{"compound": "(010) Hf2Nb2CN2 surface", "space_group": "Imm2", "system": "d_slab = 4.5 Å", "method": "DFT (r2SCAN)", "mean distance to the nearest neighbour [Å]": 2.178, "distance between the film's outermost nuclei [Å]": 2.733, "shortest distance between two atoms [Å]": 2.114}
{"compound": "(100) PtCu3 surface", "space_group": "I4/mmm", "system": "d_slab = 7.4 Å", "method": "DFT (r2SCAN)", "mean distance to the nearest neighbour [Å]": 2.547, "distance between the film's outermost nuclei [Å]": 5.585, "shortest distance between two atoms [Å]": 2.542}
{"compound": "(10-10) PtNi3 surface", "space_group": "R-3m", "system": "d_slab = 5.3 Å", "method": "DFT (r2SCAN)", "mean distance to the nearest neighbour [Å]": 2.439, "distance between the film's outermost nuclei [Å]": 4.667, "shortest distance between two atoms [Å]": 2.379}
{"compound": "(11-20) MgPb2Sn2S5 surface", "space_group": "R3m", "system": "d_slab = 4.0 Å", "method": "hybrid DFT (HSE06)", "mean distance to the nearest neighbour [Å]": 2.579, "distance between the film's outermost nuclei [Å]": 2.287, "shortest distance between two atoms [Å]": 2.484}
{"compound": "La3Ni3Ge2", "system": "slab cut parallel to the (001) plane, thickness t ≈ 8 Å (ordered-cell indices), Sc substitution at the outermost La sites", "method": "DFT (PBEsol)", "mean distance to the nearest neighbour [Å]": 2.488, "height between the outermost atoms [Å]": 5.065, "distance from a replaced site to the nearest atom of the rest of the film [Å]": 2.865}
{"compound": "SrNi2In2", "system": "(001) film, about 10 Å thick (on the ordered crystal's own axes), with Al for the outermost In", "method": "DFT (PBEsol)", "mean distance to the nearest neighbour [Å]": 2.492, "height between the outermost atoms [Å]": 8.144, "distance from a replaced site to the nearest atom of the rest of the film [Å]": 2.332}
{"compound": "NbSe2I2", "space_group": "C2/m", "system": "sheet, 1 layer", "method": "HSE06+D3", "mean distance to the nearest neighbour [Å]": 2.614, "height between the outermost atoms [Å]": 4.347, "lattice constant a [Å]": 7.135, "lattice constant b [Å]": 12.00}
{"compound": "Ni3InAl2", "space_group": "P4/mmm", "system": "(110) surface, 8.3 Å film", "method": "DFT (r2SCAN)", "mean distance to the nearest neighbour [Å]": 2.447, "distance between the film's outermost nuclei [Å]": 6.811, "shortest distance between two atoms [Å]": 2.352}
{"compound": "MgAu8Ga2", "space_group": "C2/m", "system": "(001) surface, 12.4 Å film", "method": "DFT (PBEsol)", "mean distance to the nearest neighbour [Å]": 2.700, "distance between the film's outermost nuclei [Å]": 11.30, "shortest distance between two atoms [Å]": 2.617}
{"compound": "(10-10) MgLaIr2Ge2 surface", "space_group": "P-3m1", "system": "d_slab = 3.7 Å", "method": "DFT (PBEsol)", "mean distance to the nearest neighbour [Å]": 2.543, "distance between the film's outermost nuclei [Å]": 3.788, "shortest distance between two atoms [Å]": 2.432}
{"compound": "CoPtCuAl5", "system": "slab cut parallel to the (110) plane, t ≈ 8 Å, outermost Al atoms replaced with Ni", "method": "DFT (PBEsol)", "mean distance to the nearest neighbour [Å]": 2.388, "height between the outermost atoms [Å]": 7.111, "distance from a replaced site to the nearest atom of the rest of the film [Å]": 2.313}
{"compound": "(11-20) KBiTe2 surface", "space_group": "R-3m", "system": "d_slab = 9.0 Å", "method": "hybrid DFT (HSE06)", "mean distance to the nearest neighbour [Å]": 3.057, "distance between the film's outermost nuclei [Å]": 7.214, "shortest distance between two atoms [Å]": 2.881}
{"compound": "(110) CaPb surface", "space_group": "P4/mmm", "system": "d_slab = 15.1 Å", "method": "DFT (r2SCAN)", "mean distance to the nearest neighbour [Å]": 3.372, "distance between the film's outermost nuclei [Å]": 12.89, "shortest distance between two atoms [Å]": 3.351}
{"compound": "TiMo6", "space_group": "Fmmm", "system": "(010) surface, 11.1 Å film", "method": "DFT (r2SCAN)", "mean distance to the nearest neighbour [Å]": 2.669, "distance between the film's outermost nuclei [Å]": 9.144, "shortest distance between two atoms [Å]": 2.623}
{"compound": "(010) ordered MgGe0.5Si0.5N2 surface", "space_group": "Pmn2_1", "system": "d_slab = 11.4 Å", "method": "hybrid DFT (HSE06)", "mean distance to the nearest neighbour [Å]": 1.830, "distance between the film's outermost nuclei [Å]": 9.255, "shortest distance between two atoms [Å]": 1.727}
{"compound": "(110) Ti5MnRh4 surface", "space_group": "P4/mmm", "system": "d_slab = 4.2 Å", "method": "DFT (r2SCAN)", "mean distance to the nearest neighbour [Å]": 2.488, "distance between the film's outermost nuclei [Å]": 2.217, "shortest distance between two atoms [Å]": 2.383}
{"compound": "(110) PtAg surface", "space_group": "P4/nmm", "system": "d_slab = 7.9 Å", "method": "DFT (r2SCAN)", "mean distance to the nearest neighbour [Å]": 2.760, "distance between the film's outermost nuclei [Å]": 6.173, "shortest distance between two atoms [Å]": 2.705}
{"compound": "(10-10) SrMgAl4 surface", "space_group": "P6/mmm", "system": "d_slab = 12.0 Å", "method": "DFT (r2SCAN)", "mean distance to the nearest neighbour [Å]": 2.791, "distance between the film's outermost nuclei [Å]": 10.73, "shortest distance between two atoms [Å]": 2.585}
{"compound": "(110) LaInPo2 surface", "space_group": "Amm2", "system": "d_slab = 9.7 Å", "method": "hybrid DFT (HSE06)", "mean distance to the nearest neighbour [Å]": 3.094, "distance between the film's outermost nuclei [Å]": 8.350, "shortest distance between two atoms [Å]": 2.938}
{"compound": "Ba2CdB2O6", "system": "slab cut parallel to the (100) plane, t ≈ 8 Å, outermost Ba atoms replaced with Ca", "method": "DFT (PBEsol)", "mean distance to the nearest neighbour [Å]": 1.686, "height between the outermost atoms [Å]": 7.947, "distance from a replaced site to the nearest atom of the rest of the film [Å]": 2.413}
{"compound": "Zr4IrGa", "space_group": "I422", "system": "(100) surface, 13.2 Å film", "method": "DFT (r2SCAN)", "mean distance to the nearest neighbour [Å]": 2.736, "distance between the film's outermost nuclei [Å]": 11.53, "shortest distance between two atoms [Å]": 2.585}
{"compound": "BaCaAg2Zn2", "space_group": "P-3m1", "system": "(11-20) surface, 9.3 Å film", "method": "DFT (r2SCAN)", "mean distance to the nearest neighbour [Å]": 2.840, "distance between the film's outermost nuclei [Å]": 7.130, "shortest distance between two atoms [Å]": 2.611}
{"compound": "(11-20) Ti2InN surface", "space_group": "R3m", "system": "d_slab = 9.1 Å", "method": "DFT (r2SCAN)", "mean distance to the nearest neighbour [Å]": 2.239, "distance between the film's outermost nuclei [Å]": 7.864, "shortest distance between two atoms [Å]": 1.920}
{"compound": "(100) Rb2RuCl4Br2 surface", "space_group": "I4/mmm", "system": "d_slab = 3.6 Å", "method": "DFT (r2SCAN)", "mean distance to the nearest neighbour [Å]": 2.595, "distance between the film's outermost nuclei [Å]": 3.316, "shortest distance between two atoms [Å]": 2.343}